DFT results

r2SCAN+rVV10 predicts that the reaction O-H* + MgCp2 → O-Mg(C5H5)* + CpH (first ligand exchange) on OH- and H-passivated Si(100)-2×1 with one of each per dimer, lined up on opposite sides of the dimer row (cell area 1.18 nm²) (remark: a ligand has slipped in that state) has a zero-point correction to the adsorption energy before reaction of -0.01 eV.